DFT results

monoclinic ordered In0.5Ga0.5AlO3 [C2/c, no. 15], (001)-oriented surface, 5.2-Å-thick slab; r2SCAN+D3(BJ); γ_surf: 1.35 J/m2
monoclinic Ca2YPt9 [C2/m, no. 12], Sr(Ca), 1/6 substitution; GGA-PBEsol; substitution energy E_sub: 0.36 eV
Ag2SiAs2 [I-42d], (110) surface, 14.4 Å film; r2SCAN meta-GGA; γ_surf: 0.50 J/m2
rhombohedral Rh3Al4 [R-3m, no. 166], (0001)-oriented surface, 6.7-Å-thick slab; SCAN+rVV10; work function Φ: 4.49 eV
Mg3MoN3 [Cmcm], (001) surface, 11.1 Å film; HSE06 hybrid DFT; theoretical E_gap: 0.00 eV
K3SiTe3 [C2/m], B substituting for Si, 1 in 4; HSE06 hybrid DFT; theoretical largest eigenvalue gap in the neighborhood of the Fermi level: 1.345 eV; theoretical highest occupied to lowest unoccupied eigenvalue gap: 1.135 eV; M_tot per cell: 1 μB; maximum local spin moment: 0.173 μB
tetragonal Sr4SbTe2Cl [I4/mmm, no. 139]; GGA-PBEsol; theoretical E_gap: 0.97 eV
Cu4O3 [I41/amd], Ge substituting for Cu (4-fold site), 1 in 16; PET-OMat-S (machine-learned potential); substitution energy E_sub: -0.75 eV
tetragonal Nb2FePtSn2 [I-42d, no. 122]; HSE06 hybrid DFT; Voigt–Reuss–Hill shear modulus: 74.58 GPa; Hill Young's modulus E_H: 196.6 GPa; C11: 295.2 GPa; C12: 128.0 GPa; C13: 119.2 GPa; C33: 297.0 GPa
K3ScF6 [C2/m]; HSE06 hybrid DFT; ⟨d_NN⟩ for F: 2.022 Å
Ti2CO [P4/mmm]; RPA@r2SCAN; mixing enthalpy with respect to Fm-3m TiC and Fm-3m TiO: -109.5 meV/atom
orthorhombic AgGaTeSe [I2_12_12_1, no. 24]; GGA-PBEsol; mixing enthalpy with respect to P-4m2 AgGaTe2 and P-4m2 AgGaSe2: 7.182 meV/atom
rhombohedral La8Ir3PdAu4 [R-3m, no. 166]; GGA-PBEsol; density of states within about 0.4 eV of the Fermi energy: 0.546 states/eV per atom
purple plague (AuAl2) [Fm-3m, no. 225], (311)-oriented surface, 5.4-Å-thick slab; r2SCAN meta-GGA; mean distance to the closest neighbouring atom: 2.538 Å; geometric slab thickness excluding atomic radii: 4.290 Å; shortest nearest-neighbor distance: 2.494 Å
hexagonal Co2Sn3 [P6_3/mmc, no. 194], (0001)-oriented surface, 6.3-Å-thick slab; GGA-PBEsol (remark: doubtful); density of states within about 0.2 eV of the Fermi energy: 0.607 states/eV per atom
tetragonal LaYAuZn [P4mm, no. 99], (110)-oriented surface, 5.1-Å-thick slab; r2SCAN meta-GGA (remark: doubtful); density of states within about 0.2 eV of the Fermi energy: 1.014 states/eV per atom